Simulation summary

crystal & system & method & remark & result \\
\hline
platinum (111) surface with adsorbed CH & 1.29 nm² surface supercell & r2SCAN+rVV10//rev-vdW-DF2 & - & integral formation energy per adsorbate at 0.8 nm⁻², CH4(g)/H2(g) references 0.53 eV; integral formation energy per adsorbate at 2.3 nm⁻², CH4(g)/H2(g) references 0.60 eV; integral formation energy per adsorbate at 4.7 nm⁻², CH4(g)/H2(g) references 0.79 eV; integral formation energy per adsorbate at 7.0 nm⁻², CH4(g)/H2(g) references 1.03 eV; integral formation energy per adsorbate at 14.8 nm⁻², CH4(g)/H2(g) references 1.62 eV \\
adsorbate layer of CN on NbSi2(10-12) with Si termination & 1.53 nm² surface supercell & r2SCAN+rVV10//rev-vdW-DF2 & not checked against measurements; the surface itself rearranges; at best metastable in rev-vdW-DF2; may be far too high, as forms that rebuild the surface were set aside & adlayer formation energy per adsorbate at 13.0 nm⁻², from CH4(g), NH3(g) and H2(g) 2.91 eV \\
atomic tantalum adsorbed as a layer on Al-terminated Al3Ta(110) & 1.4 nm² surface supercell & rev-vdW-DF2 & not checked against measurements & average formation energy per adsorbate with respect to solid Ta, 0.7 adsorbates/nm² 2.20 eV; average formation energy per adsorbate with respect to solid Ta, 17.2 adsorbates/nm² 0.66 eV \\
adsorbate layer of CH3O on Si-terminated RhSi(011) with the MnP structure (axes c > a > b) & 1.58 nm² surface supercell & RPBE//rev-vdW-DF2 & not checked against measurements; the surface itself rearranges; may be far too high, as forms that rebuild the surface were set aside & adlayer formation energy per adsorbate at 10.7 nm⁻², from CH4(g), H2O(g) and H2(g) 1.50 eV; adlayer formation energy per adsorbate at 11.4 nm⁻², from CH4(g), H2O(g) and H2(g) 1.57 eV; adlayer formation energy per adsorbate at 12.0 nm⁻², from CH4(g), H2O(g) and H2(g) 1.85 eV \\
I adatom overlayer on Si-terminated WSi2(112) (tetragonal phase) & 1.24 nm² surface supercell & r2SCAN+rVV10//rev-vdW-DF2 & not checked against measurements & mean reaction energy per adsorbate for forming the adlayer from I2(g), at 0.8 nm⁻² -1.80 eV; mean reaction energy per adsorbate for forming the adlayer from I2(g), at 1.6 nm⁻² -1.78 eV; mean reaction energy per adsorbate for forming the adlayer from I2(g), at 3.2 nm⁻² -1.72 eV; mean reaction energy per adsorbate for forming the adlayer from I2(g), at 4.8 nm⁻² -1.66 eV \\
an adlayer of atomic Co on Al/Co-terminated CoAl(110) & 0.91 nm² cell & RPBE//rev-vdW-DF2 & not checked against measurements; lies above a mixture of thinner and denser layers in rev-vdW-DF2 & average formation energy per adsorbate with respect to solid Co, 8.8 adsorbates/nm² 0.48 eV; average formation energy per adsorbate with respect to solid Co, 13.2 adsorbates/nm² 0.36 eV \\
Al(CH3)* on Al-terminated θ-CuAl2(001) & 1.46 nm² surface supercell & rev-vdW-DF2 & not checked against measurements; the surface itself rearranges & E_f per adsorbate at 5.5 nm⁻² (average, referenced to Al(s), CH4(g) and H2(g)) 0.03 eV; E_f per adsorbate at 6.8 nm⁻² (average, referenced to Al(s), CH4(g) and H2(g)) 0.11 eV; E_f per adsorbate at 8.2 nm⁻² (average, referenced to Al(s), CH4(g) and H2(g)) 0.23 eV; E_f per adsorbate at 8.9 nm⁻² (average, referenced to Al(s), CH4(g) and H2(g)) 0.33 eV \\
an adlayer of CH3C on Ni(111) & 0.85 nm² cell & RPBE//rev-vdW-DF2 & not checked against measurements & integral formation energy per adsorbate at 1.2 nm⁻², CH4(g)/H2(g) references 1.95 eV; integral formation energy per adsorbate at 3.5 nm⁻², CH4(g)/H2(g) references 1.99 eV; integral formation energy per adsorbate at 4.7 nm⁻², CH4(g)/H2(g) references 2.00 eV; integral formation energy per adsorbate at 5.9 nm⁻², CH4(g)/H2(g) references 2.09 eV; integral formation energy per adsorbate at 7.1 nm⁻², CH4(g)/H2(g) references 2.19 eV; integral formation energy per adsorbate at 8.3 nm⁻², CH4(g)/H2(g) references 2.30 eV \\
adlayer of atomic Si on Ni/Si-terminated NiSi(010) (axes b < a < c) & 1.16 nm² surface supercell & RPBE//rev-vdW-DF2 & not checked against measurements; at best metastable in rev-vdW-DF2 & integral formation energy per adsorbate at 15.6 nm⁻², SiH4(g)/H2(g) references -0.03 eV; integral formation energy per adsorbate at 17.3 nm⁻², SiH4(g)/H2(g) references 0.11 eV \\
iridium (111) surface with adsorbed Al(CH3) & 1.03 nm² surface supercell & RPBE//rev-vdW-DF2 & not checked against measurements & E_f per adsorbate at 9.7 nm⁻² (average, referenced to Al(s), CH4(g) and H2(g)) -0.57 eV \\
adlayer of MoCp on Si-terminated hexagonal MoSi2(10-11) & 1.07 nm² surface supercell & optB88-vdW//rev-vdW-DF2 & not checked against measurements; the surface itself rearranges & E_f per adsorbate at 4.7 nm⁻² (average, referenced to Mo(s), CH4(g) and H2(g)) 5.15 eV \\
an adlayer of atomic O on Ru(10-11) & 0.93 nm² cell & RPBE//rev-vdW-DF2 & the surface itself rearranges; at best metastable in rev-vdW-DF2; a forced packing, past saturation; may be far too high, as forms that rebuild the surface were set aside & mean reaction energy per adsorbate for forming the adlayer from O2(g), at 17.3 nm⁻² -1.30 eV \\
an adlayer of CH3C on Si/Ti-terminated C54-TiSi2(131) (axes a < b < c) & 1.11 nm² cell & r2SCAN+rVV10//rev-vdW-DF2 & not checked against measurements; a forced packing, past saturation & integral formation energy per adsorbate at 10.9 nm⁻², CH4(g)/H2(g) references 2.45 eV \\
adsorbate layer of CH3CH(CH2)CH3 on RuAl(100) with Al termination & 1.07 nm² surface supercell & r2SCAN+rVV10//rev-vdW-DF2 & not checked against measurements & integral formation energy per adsorbate at 0.9 nm⁻², CH4(g)/H2(g) references 2.22 eV; integral formation energy per adsorbate at 1.9 nm⁻², CH4(g)/H2(g) references 2.18 eV; integral formation energy per adsorbate at 2.8 nm⁻², CH4(g)/H2(g) references 2.13 eV; integral formation energy per adsorbate at 3.7 nm⁻², CH4(g)/H2(g) references 2.16 eV; integral formation energy per adsorbate at 4.7 nm⁻², CH4(g)/H2(g) references 2.41 eV; integral formation energy per adsorbate at 5.6 nm⁻², CH4(g)/H2(g) references 2.80 eV \\
(110) facet of CoSi2, Co/Si-terminated, with adsorbed OH & 1.21 nm² surface supercell & rev-vdW-DF2 & not checked against measurements; the surface itself rearranges & integral formation energy per adsorbate at 9.9 nm⁻², H2O(g)/H2(g) references -0.92 eV; integral formation energy per adsorbate at 11.5 nm⁻², H2O(g)/H2(g) references -0.91 eV \\
adlayer of NiCp on Al/Ni-terminated NiAl(110) & 1.64 nm² surface supercell & optB88-vdW//rev-vdW-DF2 & not checked against measurements & E_f per adsorbate at 4.3 nm⁻² (average, referenced to Ni(s), CH4(g) and H2(g)) 5.44 eV \\